DFT results

According to SevenNet-l3i5+D3(BJ) (machine-learned potential), rhombohedral AcCsTeSe [R3m] has a V/N of 40.8 Å^3/atom. At the PBEsol level, cubic YAgMgCa [F-43m] (+3.6% uniaxial deformation along [110]) shows a calculated bandgap energy of 0.00 eV. According to r²SCAN, trigonal Ag2PdI6 [P-31m] has a V/N of 32.0 Å^3/atom. At the r²SCAN level, cubic PdOsP [F-43m] (in the OsPdAs lattice) shows an average DOS within approximately ±0.2 eV of the Fermi level of 0.433 states/eV per atom and an avg. Fermi velocity v_F of 7.283 10⁵ m/s.